Compound & Case & Method & Remark & Result \\
\hline
(001)-oriented polar orthorhombic Hf$_{0.5}$Zr$_{0.5}$O$_{2}$ (space group Pca2_1) between short-circuited titanium-terminated TiN(111) electrodes & 8 cation planes thick, ordered alloy, rock-salt TiN strained to fit the film, abrupt single-domain model, polarization counted from cubic fluorite, with 1/2 N added for each outermost cation at its top interface, polarized toward the top interface, planes counted from the interface that the polarization points away from & r2SCAN+rVV10 & not checked against measurements & density of states at the Fermi level in cation plane 7 0.16 per eV per cation; density of states at the Fermi level in cation plane 8 0.20 per eV per cation \\
FE PbTiO$_{3}$ (tetragonal, P4mm, (001) orientation) between the Ni-terminated faces of two NiAl(001) electrodes shorted together & t$_{FE}$ = 17 cation layers, TiO$_{2}$-terminated, NiAl (CsCl type) strained to the FE lattice, sharp interfaces, single domain, layer index starting at the interface at the tail of P & r2SCAN+rVV10 & not checked against measurements & density of states at the Fermi level in cation plane 7 2.1e-05 per eV per cation; density of states at the Fermi level in cation plane 8 7.3e-05 per eV per cation; density of states at the Fermi level in cation plane 9 0.0018 per eV per cation; density of states at the Fermi level in cation plane 10 0.00067 per eV per cation; density of states at the Fermi level in cation plane 11 0.066 per eV per cation; density of states at the Fermi level in cation plane 12 0.0027 per eV per cation \\
ferroelectric o-phase (Pca21) HfO$_{2}$ (001) layer between two grounded Ag (111) contacts & 8 cation planes thick, fcc Ag strained to fit the film, abrupt single-domain model, polarization counted from cubic fluorite, planes counted from the interface that the polarization points away from & r2SCAN+rVV10 & not checked against measurements & density of states at the Fermi level in cation plane 7 0.0030 per eV per cation; density of states at the Fermi level in cation plane 8 0.069 per eV per cation \\
w-AlN(0001) capacitor (Mo(110) electrodes, shorted, V = 0) & 10 cation planes thick, bcc Mo strained to fit the film, abrupt single-domain model, planes counted from the interface that the polarization points away from & r2SCAN+rVV10 & not checked against measurements & density of states at the Fermi level in cation plane 7 5.4e-05 per eV per cation; density of states at the Fermi level in cation plane 8 0.00049 per eV per cation; density of states at the Fermi level in cation plane 9 0.0041 per eV per cation; density of states at the Fermi level in cation plane 10 0.024 per eV per cation \\
w-Al$_{0.67}$Sc$_{0.33}$N(0001) capacitor (Pt(111) electrodes, shorted, V = 0) & 8 cation planes thick, ordered alloy with zigzag chains of the rarer cation, fcc Pt strained to fit the film, abrupt single-domain model, with Si in place of all the outermost cations at its top interface, polarized toward the top interface, planes counted from the interface that the polarization points away from & r2SCAN+rVV10 & not checked against measurements; an electrode reconstructed & density of states at the Fermi level in cation plane 7 0.0042 per eV per cation; density of states at the Fermi level in cation plane 8 0.031 per eV per cation \\
ferroelectric o-phase (Pca21) Hf$_{0.5}$Zr$_{0.5}$O$_{2}$ (001) layer between two grounded Rh (110) contacts & 8-cation-layer ordered-alloy film, fcc Rh coherently strained to it, single domain, atomically abrupt interfaces, cubic fluorite as the polarization reference, P pointing from layer 1 to the last layer & r2SCAN+rVV10 & not checked against measurements & density of states at the Fermi level in cation plane 7 0.0049 per eV per cation; density of states at the Fermi level in cation plane 8 0.085 per eV per cation \\
a shorted capacitor of polar (Pca21) Hf0.5Zr0.5O2 (001) between O-ended IrO2(100) electrodes & 8 cation planes thick, ordered alloy, rutile IrO2 strained to fit the film, abrupt single-domain model, polarization counted from cubic fluorite, planes counted from the interface that the polarization points away from & r2SCAN+rVV10 & not checked against measurements; the film became distorted at an interface & density of states at the Fermi level in cation plane 7 0.0028 per eV per cation; density of states at the Fermi level in cation plane 8 0.048 per eV per cation \\
ferroelectric o-phase (Pca21) Hf$_{0.5}$Zr$_{0.5}$O$_{2}$ (001) layer between two grounded Cu (110) contacts & 8-cation-layer ordered-alloy film, fcc Cu coherently strained to it, single domain, atomically abrupt interfaces, cubic fluorite as the polarization reference, P pointing from layer 1 to the last layer & r2SCAN+rVV10 & not checked against measurements & density of states at the Fermi level in cation plane 7 0.0059 per eV per cation; density of states at the Fermi level in cation plane 8 0.13 per eV per cation \\
a shorted capacitor of tetragonal (P4mm) PbZr0.5Ti0.5O3 (001) between SrO-ended SrIrO3(001) electrodes & 17 cation planes thick, ending in (Zr,Ti)O2, ordered alloy, cubic perovskite SrIrO3 strained to fit the film, abrupt single-domain model, planes counted from the interface that the polarization points away from & r2SCAN+rVV10 & not checked against measurements & density of states at the Fermi level in cation plane 7 2.2e-07 per eV per cation; density of states at the Fermi level in cation plane 8 7.4e-08 per eV per cation; density of states at the Fermi level in cation plane 9 7.9e-08 per eV per cation; density of states at the Fermi level in cation plane 10 2e-08 per eV per cation; density of states at the Fermi level in cation plane 11 7e-07 per eV per cation; density of states at the Fermi level in cation plane 12 6.3e-07 per eV per cation \\
a shorted capacitor of polar (Pca21) Hf0.5Zr0.5O2 (001) between W(110) electrodes & 8 cation planes thick, ordered alloy, bcc W strained to fit the film, abrupt single-domain model, polarization counted from cubic fluorite, polarized from bottom to top, with one O moved from the film's outermost layer into the electrode at the bottom interface, one per 79 Å², neutral cell, planes counted from the interface that the polarization points away from & r2SCAN+rVV10 & not checked against measurements; the moved atom left the layer that it was put in & density of states at the Fermi level in cation plane 7 0.0080 per eV per cation; density of states at the Fermi level in cation plane 8 0.21 per eV per cation \\
a shorted capacitor of wurtzite Al0.67Sc0.33N (0001) between Al-ended IrAl(001) electrodes & 8 cation planes thick, ordered alloy with zigzag chains of the rarer cation, CsCl-type IrAl strained to fit the film, abrupt single-domain model, planes counted from the interface that the polarization points away from & r2SCAN+rVV10 & not checked against measurements; the electrode is strained by up to 5.7% & density of states at the Fermi level in cation plane 7 0.0047 per eV per cation; density of states at the Fermi level in cation plane 8 0.044 per eV per cation \\
a shorted capacitor of polar (Pca21) Hf0.5Zr0.5O2 (001) between Pt(111) electrodes & 8 cation planes thick, ordered alloy, fcc Pt strained to fit the film, abrupt single-domain model, polarization counted from cubic fluorite, polarized from bottom to top, with one O moved from the film's outermost layer into the electrode at the bottom interface, one per 53 Å², neutral cell, planes counted from the interface that the polarization points away from & r2SCAN+rVV10 & not checked against measurements; the electrode is strained by up to 5.7%; an electrode reconstructed & density of states at the Fermi level in cation plane 7 0.0053 per eV per cation; density of states at the Fermi level in cation plane 8 0.044 per eV per cation \\
a shorted capacitor of wurtzite AlN (0001) between V-ended VN(111) electrodes & 8 cation planes thick, rock-salt VN strained to fit the film, abrupt single-domain model, planes counted from the interface that the polarization points away from & r2SCAN+rVV10 & not checked against measurements; the electrode is strained by up to 5.6%; an electrode reconstructed & density of states at the Fermi level in cation plane 7 0.0039 per eV per cation; density of states at the Fermi level in cation plane 8 0.023 per eV per cation \\
ferroelectric o-phase (Pca21) Hf$_{0.5}$Zr$_{0.5}$O$_{2}$ (001) layer between two grounded Mo (110) contacts & 8 cation planes thick, ordered alloy, at +2% biaxial strain, bcc Mo strained to fit the film, abrupt single-domain model, polarization counted from cubic fluorite, planes counted from the interface that the polarization points away from & r2SCAN+rVV10 & not checked against measurements & density of states at the Fermi level in cation plane 7 0.012 per eV per cation; density of states at the Fermi level in cation plane 8 0.19 per eV per cation \\
tetragonal (P4mm) PbTiO$_{3}$(001) sandwiched between short-circuited Pt(001) electrodes & 17 cation planes thick, ending in PbO, fcc Pt strained to fit the film, abrupt single-domain model, with Ca in place of all the outermost cations at its top interface, polarized away from the top interface, planes counted from the interface that the polarization points away from & r2SCAN+rVV10 & not checked against measurements & density of states at the Fermi level in cation plane 7 1.3e-06 per eV per cation; density of states at the Fermi level in cation plane 8 1.5e-06 per eV per cation; density of states at the Fermi level in cation plane 9 4.3e-07 per eV per cation; density of states at the Fermi level in cation plane 10 1.4e-06 per eV per cation; density of states at the Fermi level in cation plane 11 3.8e-06 per eV per cation; density of states at the Fermi level in cation plane 12 2.1e-05 per eV per cation \\
short-circuited NbN(111)/ZnO(0001)/NbN(111) capacitor with a wurtzite film and N-terminated electrodes & d = 8 cation planes, B1-phase NbN strained to be commensurate with the film, one domain, abrupt junctions, P pointing toward higher plane numbers & r2SCAN+rVV10 & not checked against measurements; an electrode reconstructed & density of states at the Fermi level in cation plane 7 0.0043 per eV per cation; density of states at the Fermi level in cation plane 8 0.044 per eV per cation \\
FE PbTiO$_{3}$ (tetragonal, P4mm, (001) orientation) between the Ir-terminated faces of two IrAl(001) electrodes shorted together & 16 cation planes thick, ending in TiO2 below and PbO above, CsCl-type IrAl strained to fit the film, abrupt single-domain model, polarized away from the top interface, planes counted from the interface that the polarization points away from & r2SCAN+rVV10 & not checked against measurements; the electrode is strained by up to 8.3% & density of states at the Fermi level in cation plane 7 4.8e-05 per eV per cation; density of states at the Fermi level in cation plane 8 7.9e-05 per eV per cation; density of states at the Fermi level in cation plane 9 6.7e-05 per eV per cation; density of states at the Fermi level in cation plane 10 0.0027 per eV per cation; density of states at the Fermi level in cation plane 11 0.00049 per eV per cation; density of states at the Fermi level in cation plane 12 0.047 per eV per cation \\
w-AlN(0001) capacitor (Ta(111) electrodes, shorted, V = 0) & 8 cation planes thick, bcc Ta strained to fit the film, abrupt single-domain model, planes counted from the interface that the polarization points away from & r2SCAN+rVV10 & not checked against measurements; an electrode reconstructed & density of states at the Fermi level in cation plane 7 0.0036 per eV per cation; density of states at the Fermi level in cation plane 8 0.021 per eV per cation \\
NbN(110)/w-AlN(0001)/NbN(110) heterostructure under short-circuit boundary conditions & d = 8 cation planes, B1-phase NbN strained to be commensurate with the film, one domain, abrupt junctions, P pointing toward higher plane numbers & r2SCAN+rVV10 & not checked against measurements & density of states at the Fermi level in cation plane 7 0.0026 per eV per cation; density of states at the Fermi level in cation plane 8 0.013 per eV per cation \\
shorted capacitor of polar (Pca21) Hf0.5Zr0.5O2 (001) on Ti-ended TiN(111) and under W(110) & 8 cation planes thick, ordered alloy, rock-salt TiN and bcc W strained to fit the film, abrupt single-domain model, polarization counted from cubic fluorite, polarized toward the top interface, planes counted from the interface that the polarization points away from & r2SCAN+rVV10 & not checked against measurements & density of states at the Fermi level in cation plane 7 0.0078 per eV per cation; density of states at the Fermi level in cation plane 8 0.20 per eV per cation \\
(001)-oriented ferroelectric BaTiO$_{3}$ film (P4mm) sandwiched between short-circuited TiC(001) electrodes & 17 cation planes thick, ending in TiO2, rock-salt TiC strained to fit the film, abrupt single-domain model, planes counted from the interface that the polarization points away from & r2SCAN+rVV10 & not checked against measurements; the electrode is strained by up to 8.2% & density of states at the Fermi level in cation plane 7 7.1e-05 per eV per cation; density of states at the Fermi level in cation plane 8 1.4e-06 per eV per cation; density of states at the Fermi level in cation plane 9 0.00020 per eV per cation; density of states at the Fermi level in cation plane 10 6.8e-06 per eV per cation; density of states at the Fermi level in cation plane 11 0.0015 per eV per cation; density of states at the Fermi level in cation plane 12 5.1e-05 per eV per cation \\
(001)-oriented polar orthorhombic Hf$_{0.5}$Zr$_{0.5}$O$_{2}$ (space group Pca2_1) between short-circuited niobium-terminated NbN(111) electrodes & 8 cation planes thick, ordered alloy, rock-salt NbN strained to fit the film, abrupt single-domain model, polarization counted from cubic fluorite, planes counted from the interface that the polarization points away from & r2SCAN+rVV10 & not checked against measurements; an electrode reconstructed & density of states at the Fermi level in cation plane 7 0.040 per eV per cation; density of states at the Fermi level in cation plane 8 0.16 per eV per cation \\